Within DFT-PBE, Al substituting for Sn in a sheet of TiSn2Se6 (1 in 6) is found to have a calculated electronic gap between occupied and empty levels of 0.000 eV. Within AM05, B₂NP (space group R3m, no. 160) is found to have a calculated electronic gap between occupied and empty levels of 0.187 eV and a calculated largest energy gap near the Fermi level of 0.232 eV. Selenium replacing bismuth (site 2 of 2) in YScPt₂Bi₂ (space group P4̄m2, no. 115) (1 in 8) was studied in rVV10, where its calculated electronic gap between occupied and empty levels equals 0.000 eV. Aluminum replacing magnesium (site 1 of 3) in ordered Mg₀.₃₇₅Zn₀.₆₂₅O (space group P3m1, no. 156) (1 in 9) was studied in vdW-DF-cx, where its calculated electronic gap between occupied and empty levels equals 0.000 eV. Within optB88-vdW, Ga8PAs7 (space group Pm) is found to have a calculated electronic gap between occupied and empty levels of 0.057 eV. The neutral antimony self-interstitial in GaSb (space group P3m1, no. 156) (36-atom cell) was studied in DFT-PBEsol, where its calculated electronic gap between occupied and empty levels equals 0.000 eV. Within hybrid DFT (HSE06), cobalt replacing chromium in NaLiCr₂F₈ (space group Immm, no. 71) (1 in 6) is found to have a calculated electronic gap between occupied and empty levels of 1.580 eV, a total spin moment ms of the cell of 19 μ_B and a max. atomic spin moment ms of 3.167 μ_B. Within PBE+D3(BJ), S substituting for Se (next to 1 In and 2 Sb) in InSb3Se2Te4 (space group P1) (1 in 6) (remark: doubtful) is found to have a calculated electronic gap between occupied and empty levels of 0.097 eV. Within DFT-PBEsol, InGaAlSb₃ (space group Imm2, no. 44) is found to have a calculated electronic gap between occupied and empty levels of 0.190 eV and a calculated largest energy gap near the Fermi level of 0.255 eV. Within PBE+D3(BJ), Bi₅Sb₃ (space group R3m, no. 160) is found to have a calculated electronic gap between occupied and empty levels of 0.000 eV. Within MS2, chlorine replacing sulfur (site 3 of 3) in ordered WS₁.₅Te₀.₅ (space group R3m, no. 160) (16.7% Cl) is found to have a calculated electronic gap between occupied and empty levels of 0.000 eV. Within HSE06@PBE, nitrogen replacing oxygen (4-fold site) in Na₄SeSO₈ (space group F222, no. 22) (1 in 16) is found to have a calculated electronic gap between occupied and empty levels of 2.716 eV, a total spin moment ms of the cell of 1 μ_B and a max. atomic spin moment ms of 0.285 μ_B. InGa₂Sb₃ (space group P1, no. 1) was studied in DFT-PBE, where its calculated electronic gap between occupied and empty levels equals 0.035 eV. ordered InP₀.₂₅Sb₀.₇₅ (space group Pmm2, no. 25) was studied in DFT (r2SCAN), where its calculated electronic gap between occupied and empty levels equals 0.000 eV. Within DFT-PBE, tin replacing indium in InGaS₃ (space group R3c, no. 161) (1 in 6) (remark: doubtful: the moment doesn't fit the electron count, so bands are partly filled on this k-mesh) is found to have a calculated electronic gap between occupied and empty levels of 0.000 eV. Within HSE06@PBE, Sb₂SeTe₂ (space group P1, no. 1) is found to have a calculated electronic gap between occupied and empty levels of 0.177 eV.